Computed values

orthorhombic BaZn₃O₄ in No. 65 was studied in PBEsol, where its lowest optical phonon frequency at Γ (imaginary shown as negative) equals -85.06 cm-1.

tetragonal Ba₂AlGa₃Te₈ in No. 111 was studied in HISS, where its bulk modulus B equals 24 GPa.